{"formula": "cubic In2O3", "case": "Mo dopant on an In site, charge +2, spin 1/2, on the In site with 6 O at a mean 2.19 Å, about C2 symmetry, nucleus: In with 6 O at 2.10 to 2.44 Å, 3.44 Å from the atom with the most spin, mean of 2 alike", "xc": "HSE06", "remark": "the isotropic part lacks core polarization", "A(¹¹⁵In) principal value (smallest in magnitude) [MHz]": 32.4, "¹¹⁵In A-tensor principal component (middle in magnitude) [MHz]": 32.5, "principal ¹¹⁵In hyperfine coupling constant of largest magnitude [MHz]": 34.2}